{"compound": "gas-phase reaction SiCl3(OiPr) → SiHCl3 + Me2CO", "method": "transition-state theory on CCSD(T)//PBE0-D3(BJ)", "remark": "not checked against measurements", "log10 of the high-pressure-limit unimolecular rate constant k∞ in s⁻¹ at 200 °C": -20.3, "log10 of the high-pressure-limit unimolecular rate constant k∞ in s⁻¹ at 300 °C": -14.5, "log10 of the high-pressure-limit unimolecular rate constant k∞ in s⁻¹ at 400 °C": -10.3}
{"compound": "formation of TiF₃ and HF from TiF₄ and a free H atom via gas-phase abstraction", "method": "r2SCAN-D4//ωB97X-D3(BJ)", "remark": "the same calculation in ωB97M-V missed its lab check on transition metals' reaction enthalpies", "enthalpy of reaction at 298 K [kJ mol⁻¹]": 25.4}
{"compound": "InP (F-43m) with Sn on 6.25% of the In sites (1.2×10²¹ cm⁻³)", "system": "periodic array of neutral dopants, at the undoped r2SCAN+rVV10 lattice, no spin-orbit coupling", "method": "LAK on r2SCAN geometries", "remark": "not checked against measurements; its carriers are neither clearly free nor bound", "ΔE_VBM (doped minus undoped, host cores aligned) [eV]": -0.052, "unfolded spectral weight of the valence band maximum [%]": 99, "proportion of the VBM wavefunction residing on Sn [%]": 1.1, "valence band edge spin splitting (minority minus majority) [eV]": 0.026, "host-core-aligned shift of the conduction band minimum (CBM) with doping [eV]": -0.197, "band-unfolding weight of the CBM state [%]": 85}
{"compound": "single Li atom on freestanding 1H-NbS₂ monolayer with one S vacancy in the top S layer", "system": "where it lands from below", "method": "rev-vdW-DF2", "Q_B(Li) [e]": 0.90, "Hirshfeld spin moment of Li [μ_B]": 0.00, "total magnetisation [μ_B]": 0, "shortest Li-S distance [angstrom]": 2.36}
{"compound": "amorphous In-Ga-Zn oxide (In:Ga:Zn = 1:1:4)", "system": "Zn atom (bonded to 4 O; 3.89 Å from the defect) at an O vacancy (charge +2; the missing O was bonded to 1 In, 1 Ga and 2 Zn; nearest metals Zn at 1.7 Å, Zn at 2.1 Å, Ga at 2.3 Å, In at 2.7 Å and Zn at 3.1 Å)", "method": "LAK on r2SCAN geometries", "remark": "such values missed their lab check; a learned potential made the glass", "⁶⁷Zn NQCC (C_Q) [MHz]": 24.3}
{"compound": "polar orthorhombic Hf₀.₅Zr₀.₅O₂ (space group 29) with a cation-site Ti fraction of 6.25%", "system": "clamped to the polar phase's (001) plane at +3% biaxial strain, in its own lowest orientation, one quasi-random Hf15Zr15Ti2O64 cell", "method": "HSE06 on r2SCAN+rVV10 geometries", "remark": "not checked against measurements", "E_HOMO − E_HOMO(polar Pca2_1 film), anion-aligned [eV]": -0.01, "conduction band edge relative to that of the polar Pca21 film, with levels aligned at the anions [eV]": 0.04}
{"compound": "reaction Ta(SH)₃(g) + e⁻ → Ta(SH)₂⁺(g, rearranged) + SH(g) + 2e⁻", "method": "PBE0-D3(BJ)//ωB97X-D3(BJ)", "remark": "not checked against measurements; a ground state's spin is unsure; the neutral has a lower form", "0 K thermochemical limit for the reaction [eV]": 10.05}
{"compound": "zb-AlN supercell whose cation sublattice is 2.08% zinc and whose anion sublattice is 2.08% oxygen", "system": "stress-free, one quasi-random Al47ZnN47O cell", "method": "LDA", "remark": "not checked against measurements", "lattice parameter a [angstrom]": 4.345}
{"compound": "amorphous SiO₂ with 4.1 OH/nm²", "system": "reaction O-H* + Ru(acac)3 → O-Ru(acac)2* + Hacac (Ru(acac)3 = tris(acetylacetonato)ruthenium) at a full inhibitor layer of (dimethylamino)trimethylsilane (bound by SiMe3(NMe2) + H* → SiC3H9* + C2H7N; 2.8 per nm²), less one molecule per cell,, 1.45 nm² cell", "method": "r2SCAN+rVV10", "remark": "one patch of a glass that a learned potential made; the slab has a lower form", "atoms-in-molecules (AIM) charge of the reacting H atom at the transition state [e]": 0.65, "atoms-in-molecules (AIM) charge of the reacting Ru atom at the transition state [e]": 1.69}
{"compound": "the gas-phase dissociative electron attachment e⁻ + nPr → CH3CH2CH + H⁻", "system": "parent molecule: propyl radical", "method": "ωB97M-V//ωB97X-D3(BJ)", "remark": "not checked against measurements; a ground state's spin is unsure", "0 K thermochemical limit for the reaction [eV]": 3.85}
{"compound": "hydroxylated hexagonal La2O3(0001), with 10.0 OH per nm²", "system": "O atom (in CH3O3S; bonded to S; accepting an H bond from O) of the adsorbed product of the step OH* + MeSO3H → O3SMe* + H2O, coverage 0.83 per nm²", "method": "r2SCAN+rVV10", "remark": "one of several forms of this termination; the surface is metastable, as it has a lower form; the product may have lower forms", "internuclear distance of the oxygen-sulfur bond [angstrom]": 1.45, "H···A contact length of the accepted hydrogen bond (D = O) [angstrom]": 2.12, "z − z(top heavy atom of the adsorbate-free surface) [angstrom]": 1.8}
{"compound": "the reaction AlH(CH3)2* + CuI* → AlH(CH3)2I* + Cu* on Al-terminated θ-CuAl2(001)", "method": "r2SCAN+rVV10//rev-vdW-DF2", "remark": "this method puts whole depositions too far uphill; the surface itself rearranges", "reaction energy with each species adsorbed separately [eV]": 0.22}